SnAu4AgMg2 (space group R-3m) | DFT (r2SCAN) | calculated band gap 0.00 eV
As2S3 (space group Pnma) | hybrid DFT (HSE06) | calculated band gap 1.79 eV; vs measured: As2S3 (amorphous): optical gap 2.28 eV (300 K, photon energy where absorption coefficient is 100 cm-1, optical absorption)
Zr2ON2 (space group Pnma) | hybrid DFT (HSE06) | calculated band gap 0.73 eV
Co2CaB2 (space group Fddd) | DFT (r2SCAN) | calculated band gap 0.00 eV
HfH2Te (space group R3m) | hybrid DFT (HSE06) | calculated band gap 0.81 eV
Zn5AgBa6 (space group Cmmm) | DFT (r2SCAN) | calculated band gap 0.00 eV
C2H8NO5P (space group P21/c) | r2SCAN+rVV10 | calculated band gap 5.66 eV
ScVP2O8 (space group C2/m) | r2SCAN+U | calculated band gap 1.74 eV